Computed values

With PBEsol+SOC, we obtain for hexagonal Zr6RuSb2 (zirconium ruthenium antimonide) (P-62m, no. 189) a phonon energy below which half of the resistivity at 77 K lies of 11 meV.
With DFT (r2SCAN), we obtain for merenskyite (palladium ditelluride) a phonon energy below which half of the resistivity at 77 K lies of 9.6 meV.
Calculations on fcc cerium metal with PBEsol+SOC yield a phonon energy below which half of the resistivity at 77 K lies of 9.5 meV.
With DFT (r2SCAN), we obtain for orthorhombic HoNiGe3 (holmium nickel germanide) (Cmmm, no. 65) a phonon energy below which half of the resistivity at 77 K lies of 12 meV.
Calculations on tetragonal BaRh2P2 (barium rhodium phosphide) (I4/mmm, no. 139) with DFT (r2SCAN) yield a phonon energy below which half of the resistivity at 77 K lies of 11 meV.
Calculations on tetragonal HfVSi (hafnium vanadium silicide) (P4/nmm, no. 129) with DFT (r2SCAN) yield a phonon energy below which half of the resistivity at 77 K lies of 17 meV.
With PBEsol+SOC, we obtain for Ca3AuIn3Ge2 (P-62m) a phonon energy below which half of the resistivity at 77 K lies of 12 meV.
With DFT (r2SCAN), we obtain for orthorhombic intermetallic Ca3Mg4In4 (Immm, no. 71) a phonon energy below which half of the resistivity at 77 K lies of 7.1 meV.
Calculations on orthorhombic intermetallic CaAg2 (Imma, no. 74) with DFT (r2SCAN) yield a phonon energy below which half of the resistivity at 77 K lies of 7.0 meV.
With DFT (r2SCAN), we obtain for cubic TaGe (tantalum germanide) (P213, no. 198) a phonon energy below which half of the resistivity at 77 K lies of 14 meV.
Calculations on trigonal Hf2NbC3 (hafnium niobium carbide) (P-3m1, no. 164) with PBEsol+SOC yield a phonon energy below which half of the resistivity at 77 K lies of 19 meV.
Calculations on monoclinic Pt6Si5 (platinum silicide) (P21/m, no. 11) with DFT-PBEsol yield a phonon energy below which half of the resistivity at 77 K lies of 6.8 meV.